DFT results

Task: estimate the LAK on r2SCAN geometries result for an O vacancy (charge +1; the missing O was bonded to 1 Ga and 2 Zn; nearest metals Ga at 1.6 Å, Zn at 1.9 Å, Ga at 3.0 Å, Zn at 3.2 Å and Ga at 3.7 Å) in amorphous InGaZnO4 with a low mass density of 5.53 g cm⁻³ (remark: not checked against measurements; a learned potential made the glass; this form is never the stable one in HSE06).
Answer: standard deviation of the whole ESR pattern from In, Ga and H hyperfine splittings 51.0 mT, standard deviation of the whole ESR pattern from In, Ga and H hyperfine splittings (without the nucleus that adds most) 3.7 mT and participation ratio of the spin (as a share of a cell of about 170 atoms) 0.043